Formula & Space group & Functional & Result \\
\hline
Cu$_8$In & I4/mmm & DFT-r2SCAN & elastic stiffness c33 177.3 GPa; elastic stiffness c44 76.09 GPa; Poisson's ratio (Hill) 0.358; longitudinal acoustic velocity (polycrystalline average) 4.717 km s⁻¹; transverse wave speed c$_T$ in a polycrystalline solid 2.216 km s⁻¹; θ$_D$ from the mean sound velocity 319.9 K \\
CsLiHgSe$_2$ & I-4m2 & DFT-PBEsol & elastic stiffness c33 35.15 GPa; elastic stiffness c44 13.29 GPa; Poisson's ratio (Hill) 0.254; longitudinal acoustic velocity (polycrystalline average) 2.720 km s⁻¹; transverse wave speed c$_T$ in a polycrystalline solid 1.562 km s⁻¹; θ$_D$ from the mean sound velocity 171.0 K \\
Co2Zn2Ga & P4/mbm & DFT-r2SCAN & elastic stiffness c33 186.4 GPa; elastic stiffness c44 69.30 GPa; Poisson's ratio (Hill) 0.316; longitudinal acoustic velocity (polycrystalline average) 5.292 km s⁻¹; transverse wave speed c$_T$ in a polycrystalline solid 2.748 km s⁻¹; θ$_D$ from the mean sound velocity 390.1 K \\
SrSbAsO$_6$ & P312 & DFT-PBEsol & elastic stiffness c33 121.8 GPa; elastic stiffness c44 42.85 GPa; Poisson's ratio (Hill) 0.288; longitudinal acoustic velocity (polycrystalline average) 5.842 km s⁻¹; transverse wave speed c$_T$ in a polycrystalline solid 3.188 km s⁻¹; θ$_D$ from the mean sound velocity 444.6 K \\
barium nickel oxide BaNiO2 & P3_121 & DFT-r2SCAN & elastic stiffness c33 138.9 GPa; elastic stiffness c44 41.86 GPa; largest local magnetic moment (spin contribution) 1.550 μB; Poisson's ratio (Hill) 0.337; longitudinal acoustic velocity (polycrystalline average) 4.921 km s⁻¹; transverse wave speed c$_T$ in a polycrystalline solid 2.440 km s⁻¹ \\
BaCu$_2$P$_2$ & I4/mmm & DFT-PBEsol & elastic stiffness c33 80.56 GPa; elastic stiffness c44 53.62 GPa; Poisson's ratio (Hill) 0.273; longitudinal acoustic velocity (polycrystalline average) 4.680 km s⁻¹; transverse wave speed c$_T$ in a polycrystalline solid 2.617 km s⁻¹; θ$_D$ from the mean sound velocity 328.6 K \\
Pd$_4$Au$_3$Sn & I4/mmm & DFT-PBEsol & elastic stiffness c33 204.0 GPa; elastic stiffness c44 79.01 GPa; Poisson's ratio (Hill) 0.387; longitudinal acoustic velocity (polycrystalline average) 4.024 km s⁻¹; transverse wave speed c$_T$ in a polycrystalline solid 1.728 km s⁻¹; θ$_D$ from the mean sound velocity 230.5 K \\
Ti$_6$CuTe$_2$ & P-62m & DFT-PBEsol & elastic stiffness c33 191.8 GPa; elastic stiffness c44 65.88 GPa; Poisson's ratio (Hill) 0.287; longitudinal acoustic velocity (polycrystalline average) 5.719 km s⁻¹; transverse wave speed c$_T$ in a polycrystalline solid 3.126 km s⁻¹; θ$_D$ from the mean sound velocity 402.7 K \\
Hf$_2$PtSi$_2$ & P4/mbm & DFT-PBEsol & elastic stiffness c33 245.5 GPa; elastic stiffness c44 124.7 GPa; Poisson's ratio (Hill) 0.278; longitudinal acoustic velocity (polycrystalline average) 5.014 km s⁻¹; transverse wave speed c$_T$ in a polycrystalline solid 2.782 km s⁻¹; θ$_D$ from the mean sound velocity 365.2 K \\
Zr5Cu2Al & I4/mmm & DFT-PBEsol & elastic stiffness c33 157.5 GPa; elastic stiffness c44 63.04 GPa; Poisson's ratio (Hill) 0.314; longitudinal acoustic velocity (polycrystalline average) 5.100 km s⁻¹; transverse wave speed c$_T$ in a polycrystalline solid 2.658 km s⁻¹; θ$_D$ from the mean sound velocity 334.9 K \\
Ca$_5$Bi$_2$O$_2$ & P4/mmm & DFT (LDA) & elastic stiffness c33 118.1 GPa; elastic stiffness c44 38.41 GPa; highest Γ-point phonon frequency of the simulation cell 446.7 1/cm; Poisson's ratio (Hill) 0.248; longitudinal acoustic velocity (polycrystalline average) 4.685 km s⁻¹; transverse wave speed c$_T$ in a polycrystalline solid 2.712 km s⁻¹ \\
Y$_2$ZrZn$_3$ & P-3m1 & DFT-PBEsol & elastic stiffness c33 146.5 GPa; elastic stiffness c44 28.60 GPa; Poisson's ratio (Hill) 0.308; longitudinal acoustic velocity (polycrystalline average) 4.455 km s⁻¹; transverse wave speed c$_T$ in a polycrystalline solid 2.346 km s⁻¹; θ$_D$ from the mean sound velocity 286.1 K \\
Ta$_2$NbCo$_9$ & R-3m & DFT-r2SCAN & elastic stiffness c33 507.0 GPa; elastic stiffness c44 125.0 GPa; Poisson's ratio (Hill) 0.277; longitudinal acoustic velocity (polycrystalline average) 6.250 km s⁻¹; transverse wave speed c$_T$ in a polycrystalline solid 3.470 km s⁻¹; θ$_D$ from the mean sound velocity 507.5 K \\
CaPt$_3$PdB & P6/mmm & DFT-HSE06 & elastic stiffness c33 283.7 GPa; elastic stiffness c44 44.38 GPa; Poisson's ratio (Hill) 0.331 \\
Cs$_3$Rb$_2$CuBi$_2$ & R-3m & DFT-PBEsol & elastic stiffness c33 34.44 GPa; elastic stiffness c44 3.69 GPa; highest Γ-point phonon frequency of the simulation cell 210.4 1/cm; Poisson's ratio (Hill) 0.304; longitudinal acoustic velocity (polycrystalline average) 2.045 km s⁻¹; transverse wave speed c$_T$ in a polycrystalline solid 1.084 km s⁻¹ \\
Ta$_2$WSi$_2$ & P4/mbm & DFT-PBEsol & elastic stiffness c33 311.0 GPa; elastic stiffness c44 162.7 GPa; Poisson's ratio (Hill) 0.267; longitudinal acoustic velocity (polycrystalline average) 5.577 km s⁻¹; transverse wave speed c$_T$ in a polycrystalline solid 3.146 km s⁻¹; θ$_D$ from the mean sound velocity 422.4 K \\